Computed values

crystal; case; theory; remark; base-10 logarithm of the reverse rate constant (s⁻¹) including zero-point energy at 125 °C; base-10 logarithm of the reverse rate constant (s⁻¹) including zero-point energy at 400 °C
Si dangling bond back-bonded to three C atoms near the interface of SiO₂ on the polar (0001) and (000-1) faces of 4H-SiC; 0.8 Å into the 4H-SiC from interface 1, the Si face, (0001), of 4H-SiC against SiO2, total charge 0, reaction: Si-Cl + H2O → Si-OH + HCl; RPBE + transition-state theory with a kT/h prefactor; "one path at one site in one model; an end point may not be fully relaxed; the path dips below its end; not checked against measurements"; -10.0; -0.4
Si₂Ge≡Si• defect at a HfO₂/SiO₂ dielectric on Si₀.₇₅Ge₀.₂₅(001) pseudomorphic to Si; 0.4 Å into the Si0.75Ge0.25 from interface 1, the upper (001) face of Si0.75Ge0.25 against SiO2, total charge +1, reaction: Si-H → bare Si + H in a nearby bond; r2SCAN + transition-state theory with a kT/h prefactor; "one path at one site in one model; the products have a lower arrangement; the same calculation in HSE06 missed its lab check"; 7.9; 10.2